Within PBEsol, CuAu5In2 (space group Pmm2) (-1% biaxial strain in the (010) plane) (remark: doubtful: the k-mesh, or the interpolation on it, may be too coarse) is found to have a density of electronic states g(E) within roughly 0.2 eV on either side of the Fermi level of 0.332 states/eV per atom. tetragonal Ni₂PtGe (space group I-4m2) was studied in MS-PBEl, where its volume per atom equals 12 Å³ per atom.